First-principles data

Crystal, Case, Method, Remark, Peak cross-section of the O K-edge absorption (1st of 2 peaks) [Mb], Peak cross-section of the O K-edge absorption (2nd of 2 peaks) [Mb]
amorphous InGaZnO₄ (a-InGaZnO₄), "O atom (neighbours Ga at 1.84 Å (which has 4 O), In at 2.11 Å (5 O), In at 2.14 Å (5 O)), non-defective cell, melt-quench realization 3, spectrum broadened by 1 eV, photon energies calibrated using the experimental ZnO peak", r2SCAN with half a core hole, not checked against measurements; a learned potential made the glass, 1.12, 0.65